rhombohedral Sc₂SbTe(11-20) surface (R3m), 6.0 Å slab by MS0 → near-Fermi-level density of states (DOS, window half-width ≈ 0.2 eV) 0.581 states/eV per atom
MnCuGa (P63/mmc), (10-10) surface, 10.6 Å film by hybrid DFT (HSE06) → near-Fermi-level density of states (DOS, window half-width ≈ 0.2 eV) 0.314 states/eV per atom, spin polarisation near the Fermi level -26.44 %, largest atomic spin magnetic moment 4.250 μB
monoclinic RhAuGa₃ (C2/m) by hybrid DFT (HSE06) → near-Fermi-level density of states (DOS, window half-width ≈ 0.2 eV) 0.270 states/eV per atom
CdSn4Te5 (I4), (110) surface, 20.9 Å film by DFT (PBEsol) → near-Fermi-level density of states (DOS, window half-width ≈ 0.2 eV) 0.157 states/eV per atom
hexagonal InGa₄Bi(11-20) surface (P6/mmm), 4.7 Å slab by hybrid DFT (HSE06) (remark: doubtful) → near-Fermi-level density of states (DOS, window half-width ≈ 0.2 eV) 0.354 states/eV per atom
orthorhombic Hf₂Au₈Zn(001) surface (Immm), 6.3 Å slab by mBEEF → near-Fermi-level density of states (DOS, window half-width ≈ 0.2 eV) 0.279 states/eV per atom
orthorhombic ZrInSb₂(010) surface (Amm2), 4.0 Å slab by hybrid DFT (HSE06) → near-Fermi-level density of states (DOS, window half-width ≈ 0.2 eV) 0.719 states/eV per atom
tetragonal PtNi₈(100) surface (I4/mmm), 3.7 Å slab by HSEsol (remark: doubtful: the cells may be in different spin or electronic states, so their differences needn't come from the stated change) → near-Fermi-level density of states (DOS, window half-width ≈ 0.2 eV) 0.212 states/eV per atom, spin polarisation near the Fermi level -7.71 %, largest atomic spin magnetic moment 1.216 μB
TiIrO₄, thin (110)-oriented layer, ~9 Å thick ({100} of the parent tetragonal lattice), outermost O replaced by S by DFT (r2SCAN) → near-Fermi-level density of states (DOS, window half-width ≈ 0.2 eV) 0.470 states/eV per atom
hexagonal Sc₄C₂SbTe(11-20) surface (P-6m2), 3.4 Å slab by hybrid DFT (HSE06) (remark: doubtful) → near-Fermi-level density of states (DOS, window half-width ≈ 0.2 eV) 0.073 states/eV per atom
SrSn2Ge2 (P-3m1), (10-11) surface, 10.6 Å film by DFT (r2SCAN) (remark: doubtful) → near-Fermi-level density of states (DOS, window half-width ≈ 0.2 eV) 0.384 states/eV per atom
tetragonal In₂BSb₃(100) surface (I-4m2), 8.5 Å slab by DFT (PBEsol) → near-Fermi-level density of states (DOS, window half-width ≈ 0.2 eV) 0.223 states/eV per atom
orthorhombic ScGe₃(001) surface (Cmcm), 9.5 Å slab by TASK → near-Fermi-level density of states (DOS, window half-width ≈ 0.2 eV) 0.432 states/eV per atom
tetragonal VMo(101) surface (P4/nmm), 10.9 Å slab by DFT (PBEsol) → near-Fermi-level density of states (DOS, window half-width ≈ 0.2 eV) 0.942 states/eV per atom
tetragonal LaIrAl₃(100) surface (I4mm), 8.6 Å slab by vdW-DF-C09 (remark: doubtful) → near-Fermi-level density of states (DOS, window half-width ≈ 0.2 eV) 0.639 states/eV per atom
tetragonal Sr₄Au₂N (I4/mmm) by DFT (PBEsol) → near-Fermi-level density of states (DOS, window half-width ≈ 0.2 eV) 0.466 states/eV per atom, isotropic shear modulus μ (Hill approximation) 17.83 GPa, VRH-averaged elastic modulus E 46.60 GPa, elastic constant C11 77.83 GPa, elastic constant C12 13.00 GPa, elastic constant C13 27.75 GPa